First-principles data

According to DFT (PBEsol), Pb substituting for In (11-fold site) in Ni2In3 [P-3m1] (1 in 18) has an electronic DOS in a window of about ±0.4 eV centered on the Fermi energy of 0.339 states/eV per atom.
According to DFT (PBEsol), a neutral Al-on-Ga antisite in monoclinic GaAlO3 [C2/m] (30-atom cell) has an average outward relaxation of the first-neighbor shell around the defect of -0.055 Å and a largest atomic shift in the host crystal of 0.074 Å.